Calculated properties

LiMg2Mn3O8 (space group R3m), at 5 GPa by PBEsol -> a-axis length 5.674 Å, c lattice constant 14.34 Å, mass per unit volume 4.341 g/cm^3, ⟨d_NN⟩ 1.906 Å, shortest Mn nearest-neighbour distance 1.882 Å, largest Mn–ligand distance in the first coordination shell 1.949 Å